Simulation summary

Compound & Symmetry & System & Method & Remark & Result & measured \\
\hline
CaIrAl & Pnma & spin-orbit: if heavy & the Boltzmann equation for a metal (on r2SCAN's electron-phonon coupling, with PBEsol's spin-orbit correction) & - & intrinsic (phonon-limited) resistivity ρ at room temperature 28.60 micro-ohm cm; lowest principal value of ρ_e-ph at room temperature from r2SCAN with any correction for spin-orbit interaction 25.98 micro-ohm cm; ratio of worst-direction to best-direction resistivity in r2SCAN, after any SOC correction 1.27; 300 K mean free path of conduction electrons 7.9 nm; electron transport relaxation time τ_tr at room temperature (Drude model, r2SCAN, incl. any SOC correction) 12.3 fs; r2SCAN resistivity of a square wire of width 8 nm at room temperature, including any spin-orbit correction 37.5 micro-ohm cm & - \\
Mn2FeAg3 & P4/nmm & - & phonons alone in PBEsol, with the spins held in order, at 300 K & relaxed again to a c axis 8% shorter than its try's & intrinsic (phonon-limited) resistivity ρ at room temperature 51.72 micro-ohm cm; phonon-limited electron mean free path at room temperature 6.2 nm & - \\
MgSc7N8 & Fm-3m & spin-orbit: if heavy & phonons alone in r2SCAN, at 300 K & - & intrinsic (phonon-limited) resistivity ρ at room temperature 19.71 micro-ohm cm; r2SCAN electron mean free path at room temperature, including any spin-orbit correction 16.6 nm & - \\
L12 MnNi3 & Pm-3m & - & phonons alone in PBEsol, with the spins held in order, at 300 K & - & intrinsic (phonon-limited) resistivity ρ at room temperature 5.82 micro-ohm cm; phonon-limited electron mean free path at room temperature 19.7 nm & resistivity = 30 μΩ cm (ordered fcc, atomically ordered, before neutron irradiation) \\
Y3SiSe2 & Immm & spin-orbit: if heavy & phonons alone in r2SCAN, at 300 K & - & intrinsic (phonon-limited) resistivity ρ at room temperature 19.39 micro-ohm cm; r2SCAN electron mean free path at room temperature, including any spin-orbit correction 11.9 nm & - \\
ordered Hf0.5Ti0.5Ge2 & F222 & spin-orbit: if heavy & the Boltzmann equation for a metal (on r2SCAN's electron-phonon coupling, with PBEsol's spin-orbit correction) & - & intrinsic (phonon-limited) resistivity ρ at room temperature 16.48 micro-ohm cm; lowest principal value of ρ_e-ph at room temperature from r2SCAN with any correction for spin-orbit interaction 15.44 micro-ohm cm; ratio of worst-direction to best-direction resistivity in r2SCAN, after any SOC correction 1.16; r2SCAN electron mean free path at room temperature, including any spin-orbit correction 9.2 nm; electron transport relaxation time τ_tr at room temperature (Drude model, r2SCAN, incl. any SOC correction) 10.5 fs; r2SCAN resistivity of a square wire of width 8 nm at room temperature, including any spin-orbit correction 29.2 micro-ohm cm & - \\
Zr5Sn3B & P63/mcm & spin-orbit: if heavy & the Boltzmann equation for a metal (on r2SCAN's electron-phonon coupling, with PBEsol's spin-orbit correction) & - & intrinsic (phonon-limited) resistivity ρ at room temperature 59.82 micro-ohm cm; lowest principal value of ρ_e-ph at room temperature from r2SCAN with any correction for spin-orbit interaction 30.07 micro-ohm cm; ratio of worst-direction to best-direction resistivity in r2SCAN, after any SOC correction 3.94; 300 K mean free path of conduction electrons 4.7 nm; electron transport relaxation time τ_tr at room temperature (Drude model, r2SCAN, incl. any SOC correction) 11.5 fs; r2SCAN resistivity of a square wire of width 8 nm at room temperature, including any spin-orbit correction 35.6 micro-ohm cm & - \\
YNiAl2 & Cmcm & spin-orbit: if heavy & phonons alone in r2SCAN, at 300 K & - & intrinsic (phonon-limited) resistivity ρ at room temperature 19.35 micro-ohm cm; r2SCAN electron mean free path at room temperature, including any spin-orbit correction 9.7 nm & - \\